freestanding (010)-oriented Hf0.5Zr0.5O2 thin film 6 cation layers thick, cut from the ferroelectric orthorhombic Pca2_1 phase, polar axis c, Hf and Zr in alternate planes, 2×1 cell, bare, doped with 2 Gd for Hf and 1 O vacancy per 53 Å² cell, dopants in the middle layers / one-shot HSE06 on r²SCAN+rVV10 orbitals and geometries (remark: not checked against measurements; the doped film is only metastable; includes a rearrangement of a face) / dissolution energy of bixbyite Gd2O3 with displaced host cations forming monoclinic HfO2 -0.154 eV per Gd
freestanding (010)-oriented HfO2 thin film 6 cation layers thick, cut from the ferroelectric orthorhombic Pca2_1 phase, polar axis c, 2×1 cell, bare, doped with 2 Gd for Hf and 1 O vacancy per 53 Å² cell, dopants in the middle layers / LDA on r²SCAN+rVV10 geometries (remark: not checked against measurements; includes the doped film's leaving its phase) / dissolution energy of bixbyite Gd2O3 with displaced host cations forming monoclinic HfO2 -0.528 eV per Gd